## La4PdGe (space group Pmmn)
r²SCAN results
formation energy: -0.57 eV/atom

## Na2CuMnO4 (space group P2/m)
r2SCAN+U results
formation energy: -1.58 eV/atom

## PtAuBi4 (space group P21/c)
r2SCAN+rVV10 results
formation energy: -0.13 eV/atom

## NiHf2N2 (space group I4/mmm)
r²SCAN results
formation energy: -1.56 eV/atom

## Cs2PbF4 (space group I4/mmm)
r²SCAN results
formation energy: -2.74 eV/atom

## Mg5Zn2 (space group C2/c)
r²SCAN results
formation energy: -0.03 eV/atom

## HfPdGa2 (space group Pnma)
r²SCAN results
formation energy: -0.65 eV/atom

## Pd8Te2Se (space group C2/m)
r²SCAN results
formation energy: -0.23 eV/atom